When WPd6Pt2 (C2/m) is calculated with r2SCAN meta-GGA, the absorption of a small sphere in water (400 to 700 nm) is 9.1 μm²/μm³ and the absorption of a small sphere in water (700 to 1350 nm) is 2.7 μm²/μm³.
We ran r2SCAN meta-GGA on CaIrIn4 (Cmcm) and found that its absorption of a small sphere in water (400 to 700 nm) is 17 μm²/μm³ and its absorption of a small sphere in water (700 to 1350 nm) is 4.8 μm²/μm³.
When Sc6Ag5Zn (Immm) is calculated with r2SCAN meta-GGA, the absorption of a small sphere in water (400 to 700 nm) is 26 μm²/μm³ and the absorption of a small sphere in water (700 to 1350 nm) is 11 μm²/μm³.
We ran r2SCAN meta-GGA on CaMg2Cu9 (R-3m) and found that its absorption of a small sphere in water (400 to 700 nm) is 23 μm²/μm³ and its absorption of a small sphere in water (700 to 1350 nm) is 1.8 μm²/μm³.
We ran r2SCAN meta-GGA on LaCuGa (Pnma) and found that its absorption of a small sphere in water (400 to 700 nm) is 16 μm²/μm³ and its absorption of a small sphere in water (700 to 1350 nm) is 5.4 μm²/μm³.
We ran r2SCAN meta-GGA on Sc8As3PSe3 (R-3m) and found that its absorption of a small sphere in water (400 to 700 nm) is 13 μm²/μm³ and its absorption of a small sphere in water (700 to 1350 nm) is 14 μm²/μm³.
We ran r2SCAN meta-GGA on Ca2Ir4Ge3As (P-4m2) and found that its absorption of a small sphere in water (400 to 700 nm) is 21 μm²/μm³ and its absorption of a small sphere in water (700 to 1350 nm) is 5.5 μm²/μm³.
We ran r2SCAN meta-GGA on Sr2MgIr2 (Immm) and found that its absorption of a small sphere in water (400 to 700 nm) is 18 μm²/μm³ and its absorption of a small sphere in water (700 to 1350 nm) is 6.6 μm²/μm³.
When Eu2CdAs2 (Cmc21) is calculated with r2SCAN+rVV10, the absorption of a small sphere in water (400 to 700 nm) is 6.5 μm²/μm³ and the absorption of a small sphere in water (700 to 1350 nm) is 4.2 μm²/μm³.
We ran r2SCAN meta-GGA on ScMgPd2 (Fm-3m) and found that its absorption of a small sphere in water (400 to 700 nm) is 30 μm²/μm³ and its absorption of a small sphere in water (700 to 1350 nm) is 6.0 μm²/μm³.
When Ba3Pt3Zn8 (Immm) is calculated with r2SCAN meta-GGA, the absorption of a small sphere in water (400 to 700 nm) is 24 μm²/μm³ and the absorption of a small sphere in water (700 to 1350 nm) is 6.3 μm²/μm³.
When HfZr6Ti (Amm2) is calculated with r2SCAN meta-GGA, the absorption of a small sphere in water (400 to 700 nm) is 12 μm²/μm³ and the absorption of a small sphere in water (700 to 1350 nm) is 3.6 μm²/μm³.
We ran r2SCAN meta-GGA on Sr2PdZn3Ge4 (P-4m2) and found that its absorption of a small sphere in water (400 to 700 nm) is 18 μm²/μm³ and its absorption of a small sphere in water (700 to 1350 nm) is 6.7 μm²/μm³.
We ran r2SCAN meta-GGA on RhPd6Au (P4/mmm) and found that its absorption of a small sphere in water (400 to 700 nm) is 14 μm²/μm³ and its absorption of a small sphere in water (700 to 1350 nm) is 2.8 μm²/μm³.
We ran r2SCAN meta-GGA on Fe2Ni5Ga (Fmmm) and found that its absorption of a small sphere in water (400 to 700 nm) is 14 μm²/μm³ and its absorption of a small sphere in water (700 to 1350 nm) is 4.4 μm²/μm³.
We ran r2SCAN meta-GGA on LaPtGa2Al (Imm2) and found that its absorption of a small sphere in water (400 to 700 nm) is 17 μm²/μm³ and its absorption of a small sphere in water (700 to 1350 nm) is 5.1 μm²/μm³.
When Cr2MnFe (Pmmm) is calculated with r2SCAN meta-GGA, the absorption of a small sphere in water (400 to 700 nm) is 7.2 μm²/μm³ and the absorption of a small sphere in water (700 to 1350 nm) is 3.6 μm²/μm³.
We ran r2SCAN meta-GGA on Ti4NbN4 (I4/m) and found that its absorption of a small sphere in water (400 to 700 nm) is 18 μm²/μm³ and its absorption of a small sphere in water (700 to 1350 nm) is 3.8 μm²/μm³.
When Sc3Ru3BP2 (P-62m) is calculated with r2SCAN meta-GGA, the absorption of a small sphere in water (400 to 700 nm) is 12 μm²/μm³ and the absorption of a small sphere in water (700 to 1350 nm) is 2.3 μm²/μm³.
We ran r2SCAN meta-GGA on Hf2MnPd (Fm-3m) and found that its absorption of a small sphere in water (400 to 700 nm) is 16 μm²/μm³ and its absorption of a small sphere in water (700 to 1350 nm) is 4.6 μm²/μm³.
When Li3CmBi2 (P-3m1) is calculated with r2SCAN meta-GGA, the absorption of a small sphere in water (400 to 700 nm) is 10 μm²/μm³ and the absorption of a small sphere in water (700 to 1350 nm) is 2.6 μm²/μm³.
When La2YGa2 (P4/mbm) is calculated with r2SCAN meta-GGA, the absorption of a small sphere in water (400 to 700 nm) is 22 μm²/μm³ and the absorption of a small sphere in water (700 to 1350 nm) is 5.7 μm²/μm³.
When YCu2Sn2 (P21/m) is calculated with r2SCAN meta-GGA, the absorption of a small sphere in water (400 to 700 nm) is 15 μm²/μm³ and the absorption of a small sphere in water (700 to 1350 nm) is 6.1 μm²/μm³.
We ran r2SCAN meta-GGA on BaCdGe (P63/mmc) and found that its absorption of a small sphere in water (400 to 700 nm) is 17 μm²/μm³ and its absorption of a small sphere in water (700 to 1350 nm) is 3.7 μm²/μm³.